- Mg2CdZn3O6 in R3: HSE06+D3(BJ) (remark: doubtful: it includes the strain energy of another functional's geometry) mixing energy relative to MgZnO$_2$ and CdZnO$_2$ in the P3m1 structure -7.491 meV atom⁻¹